Calculated properties

Formula	Symmetry	Theory	Result
P$_{2}$O$_{5}$	Fdd2	HSE06 hybrid DFT	calculated direct band gap 7.63 eV
Sr$_{3}$SnS$_{4}$(001)	Pmmm	r2SCAN meta-GGA	γ$_{surf}$ 0.39 J m⁻²